CrF₅K₂ (Pnma, No. 62)
functional: the learned potential PET-OMATPES, at its own relaxed structure and not DFT's
volume, as a learned potential alone relaxes it: 14.60 Å³ per atom
formation energy, as a learned potential alone relaxes it: -3.201 eV per atom
energy above rivals, as a learned potential alone relaxes it: -17 meV per atom

Mn₆Na₅O₃₆Pd₁₂ (P2/m, No. 10)
functional: r²SCAN+U
formation energy: -1.1 eV/atom

thorium nitride iodide (ThNI) (P4/nmm, No. 129)
functional: vdW-DF-cx
density: 8.13 g/cm³
energy above competing phases: -339 meV/atom

MgSO4·H2O (C2/c)
functional: PBE
formation energy: -1.7 eV/atom
experiment: formation enthalpy = -382.9 kcal/mol for MgSO4(H2O)1, or -1.845 eV/atom (298 K, crystalline)

CoK₂Mn₂S₄ (C222, No. 21)
functional: r²SCAN
largest atomic moment: 4.02 μB
magnetisation: 0.00 T

Na₂Se₃Sn (Imm2, No. 44)
functional: r²SCAN+rVV10
density: 3.56 g/cm³
cohesive energy: 3.16 eV/atom
experiment: Na2Se3Sn (orthorhombic): density = 3.86 g/cm³ (single crystal, calculated from X-ray cell)

AsCsZn (P6₃/mmc, No. 194)
functional: r²SCAN+rVV10
Debye mean of the sound speeds: 2.39 km/s
highest sound speed in any direction: 4.23 km/s
lowest sound speed in any direction: 1.80 km/s
acoustic impedance of a polycrystal: 18.5 MRayl
least lattice thermal conductivity at 300 K by Cahill's model: 0.45 W/(m K)

NpTe2 (Immm)
functional: r²SCAN
net magnetic moment: 0.0 μB/atom

EuO₆SrTi₂ (Cmmm, No. 65)
functional: r²SCAN+U, with Eu²⁺ and U = 5 eV
position of the lowest empty 4f level by r2SCAN+U: 12.5 eV
position of the highest filled 4f level by r2SCAN+U: 1.7 eV

AlHo₂Si₂ (Immm, No. 71)
functional: PBE
density: 6.82 g/cm³
energy above competing phases: -14 meV/atom
states at Fermi level: 0.51 per eV per atom

N₅Ta₄Ti₆ (Amm2, No. 38)
functional: r²SCAN
density: 9.51 g/cm³
cohesive energy: 6.85 eV/atom
states at Fermi level: 0.52 per eV per atom

PbSSeSn (Pmn2₁, No. 31)
functional: r²SCAN+rVV10
computed least direct gap: 1.24 eV